Task: estimate the mBJ result for AlPS3Se (space group P1, #1) (-0.8% biaxial strain in the (001) plane).
Answer: calculated band gap 2.75 eV

Task: estimate the r2SCAN meta-GGA result for Ti2CoH2 (space group I4/mmm, #139).
Answer: V/N 9.6 Å^3/atom

Task: estimate the PET-OMAD-S (machine-learned potential) result for MgHgZnS3 (space group Cm, #8).
Answer: frequency of the lowest Γ-point optical mode (negative values denote imaginary frequencies) 42.58 cm^-1, direction-averaged lattice contribution to the thermal conductivity at 300 K 2.656 W/(m·K) and average κ_L at 300 K (isotopically pure) 2.689 W/(m·K)

Q: What does WC give for Fe2Co3Ge (space group P-3m1) (-2% uniaxial strain along [0001])?
A: The net spin moment is 1.64 μB per atom.

Q: What does HSE06 hybrid DFT give for CuNiSb (space group F-43m, #216)?
A: The frequency of the lowest Γ-point optical mode (negative values denote imaginary frequencies) is 141.1 cm^-1.

Task: estimate the DFT (PBEsol) result for Tl2LiAgThO4 (space group Cm).
Answer: polycrystalline shear wave velocity 1.325 km/s and Θ_D (elastic) 165.9 K

Task: estimate the rVV10 result for CdSbI (space group P21/m, #11).
Answer: ΔH_f -0.43 eV per atom

Task: estimate the PBEsol+D3(BJ) result for CsKCaH4 (space group I4mm, #107) (remark: without LO-TO splitting).
Answer: highest phonon wavenumber at q = 0 (without LO–TO splitting) 1239 cm^-1

Q: What does DFT (PBEsol) give for Ga5P4Sb (space group Imm2, #44)?
A: The longitudinal acoustic velocity (polycrystalline average) is 5.520 km/s, the polycrystalline shear wave velocity is 3.223 km/s and the Θ_D (elastic) is 382.5 K.

Task: estimate the DFT (PBEsol) result for BaO (barium monoxide) (space group P42/mnm, #136).
Answer: ε(0) 9.0
Experiment gives BaO (cubic) a static permittivity of 34 (at 1 MHz).

Q: What does MS-PBEl give for MgYAg2Si2 (space group P-3m1) (remark: doubtful: it includes the strain energy of another functional's geometry)?
A: The ΔH_f is -0.34 eV per atom.

Q: What does PET-OMAD-S (machine-learned potential) give for antiperovskite Sr3NSb (space group Pm-3m)?
A: The ν_VRH is 0.162, the longitudinal acoustic velocity (polycrystalline average) is 4.716 km/s, the polycrystalline shear wave velocity is 2.996 km/s and the Θ_D (elastic) is 326.9 K.